Calculated properties

Task: estimate the HSE06 result for (V_N + H) near the interface of polar-oriented GaN with overlying SiO2 (interface 2 (SiO2 on N-polar GaN(000-1)), 5.9 Å into the GaN) (remark: one site in one model; a metastable level; the passivant doesn't stay bonded at the defect; this method missed its lab check).
Answer: transition level above valence band of GaN (+2/+1) 2.51 eV